DFT results

Ba₃Si₄ [#136], (001) surface plane, top layer a half-occupied layer of Ba, then Ba, from the bulk band edges by HSE06 hybrid DFT => ionization energy 2.72 eV
ZnTe, (100) surface plane, top layer a half-occupied layer of Zn, then Te, from the bulk band edges by HSE06 hybrid DFT => ionization energy 5.39 eV; vs observed: ZnTe (F-43m): ionisation energy 5.79 eV
MgZnO2 [Pmc21], (010) surface, ending in ZnO over MgO, from the bulk band edges by r2SCAN meta-GGA => ionization energy 6.65 eV
BeSiP₂ [#122], (101) surface plane, top layer a half-occupied layer of P, then Be, from the bulk band edges by r2SCAN meta-GGA => ionization energy 5.28 eV
SrBa₂TeO₆ [#148], (011̄2) surface plane, top layer O, then 2 Ba, from the bulk band edges by r2SCAN meta-GGA => ionization energy 4.48 eV
BiRbCs₂F₆ [#225], (100) surface plane, top layer F, then 2 Cs, from the bulk band edges by r2SCAN meta-GGA => ionization energy 5.64 eV
Ba₂GdB₂O₆Cl [#11], (001) surface plane, top layer Ba, then Cl, from the bulk band edges by r2SCAN meta-GGA => ionization energy 4.79 eV
V₂TiO₄ [#227], (311) surface plane, top layer a half-occupied layer of V, then 4 O, from the bulk band edges by r2SCAN+U => ionization energy 3.84 eV
CdGeAsP [Cc], (110) surface, ending in half a plane of As over Cd and P, from the bulk band edges by HSE06 hybrid DFT => ionization energy 4.88 eV
Al₂Te₂Se [#44], (110) surface plane, top layer Te, then Al, from the bulk band edges by HSE06 hybrid DFT => ionization energy 6.27 eV
Zn2SnGeP4 [I-4], (101) surface, ending in Zn over P, from the bulk band edges by HSE06 hybrid DFT => ionization energy 5.43 eV
ordered Mg₀.₇₅Cd₀.₂₅Te [#215], (100) surface plane, top layer a half-occupied layer of Mg, then 2 Te, from the bulk band edges by HSE06 hybrid DFT => ionization energy 7.20 eV
FeSrTeO₆ [#5], (001) surface plane, top layer a half-occupied layer of Sr, then O, from the bulk band edges by r2SCAN meta-GGA => ionization energy 3.63 eV
AlCuTe₂ [#122], (101) surface plane, top layer Te, then Al, from the bulk band edges by r2SCAN+rVV10 => ionization energy 5.00 eV
RbSb₂ [#12], (201̄) surface plane, top layer Sb, then Sb and Rb, from the bulk band edges by HSE06 hybrid DFT => ionization energy 4.76 eV
ordered In₀.₈₇₅Ga₀.₁₂₅P [#216], (100) surface plane, top layer a half-occupied layer of In, then 4 P, from the bulk band edges by HSE06 hybrid DFT => ionization energy 5.04 eV
Al₂GaN₃ [#8], (111) surface plane, top layer Ga₂AlN₃, then Al₃N₃, from the bulk band edges by HSE06 hybrid DFT => ionization energy 6.55 eV
Sr₂MnP₃O₁₁ [#14], (001) surface plane, top layer a half-occupied layer of O, then a half-occupied layer of O and P, from the bulk band edges by HSE06 hybrid DFT => ionization energy 8.88 eV
ordered SnTe₀.₂Se₀.₈ [#79], (130) surface plane, top layer Sn₅TeSe₄, then Sn₅TeSe₄, from the bulk band edges by HSE06 hybrid DFT => ionization energy 4.19 eV
CdCu₂GeSeS₃ [#8], (010) surface plane, top layer a half-occupied layer of CuS, then CdGeSeS, from the bulk band edges by HSE06 hybrid DFT => ionization energy 6.23 eV
Sr4CaTe5 [I4/mmm], (112) surface, ending in half a plane of CaTe over SrTe, from the bulk band edges by HSE06 hybrid DFT => ionization energy 4.90 eV
InGaVF6 [P312], (11-20) surface, ending in F over F, F and InGaV, from the bulk band edges by HSE06 hybrid DFT => ionization energy 5.34 eV
vysotskite (PdS), (101) surface plane, top layer Pd, then 2 S, from the bulk band edges by HSE06 hybrid DFT => ionization energy 6.13 eV
BeZn₃Se₄ [#121], (102) surface plane, top layer Se, then Zn₃BeSe₂, from the bulk band edges by r2SCAN meta-GGA => ionization energy 6.01 eV